Computed values

Q: What does LDA on r2SCAN geometries give for the superlattice intrinsic stacking fault on (111) in Al3Sc in Pm-3m (with a shift of 1/3[-1-12]) (remark: the same calculation in r2SCAN missed its lab check)?
A: The planar fault energy is 259 mJ/m².

Q: What does r2SCAN give for the (111) coherent twin boundary in ZnSe in No. 216 (a rotation twin, with 2×10²⁰ free electrons per cm³) (remark: not checked against measurements)?
A: The planar fault energy is 10.1 mJ/m².

Q: What does RPBE on r2SCAN geometries give for the intrinsic stacking fault on (111) in a random fcc Cu0.833Al0.167 alloy (without segregation) (remark: the same calculation in r2SCAN missed its lab check)?
A: The fault energy per unit area is -6.5 mJ/m².

Q: What does PBEsol on r2SCAN geometries give for the (111) intrinsic stacking fault in ZnTe in No. 216 (under 2% compressive biaxial strain in the plane) (remark: not checked against measurements)?
A: The planar fault energy is 14.5 mJ/m².

Task: estimate the LDA on r2SCAN geometries result for the antiphase boundary on (110) in IrAl in Pm-3m (with a shift of 1/2[1-11], after sliding sideways from the ideal structure, under 2% compressive biaxial strain in the plane) (remark: the same calculation in r2SCAN missed its lab check).
Answer: planar fault energy 455 mJ/m²

Q: What does HSE06 on r2SCAN geometries give for the T2-type planar fault (I3) lying on (0001) in CdSe in No. 186 (remark: not checked against measurements)?
A: The planar fault energy is 0.8 mJ/m².

Q: What does PBEsol on r2SCAN geometries give for the I1 stacking fault on (0001) in Ti in P63/mmc (under 2% compressive biaxial strain in the plane) (remark: not checked against measurements)?
A: The planar fault energy is 178 mJ/m².

Q: What does HSE06 on r2SCAN geometries give for the (111) coherent twin boundary in Ge in No. 227 (remark: not checked against measurements)?
A: The planar fault energy is 31.5 mJ/m².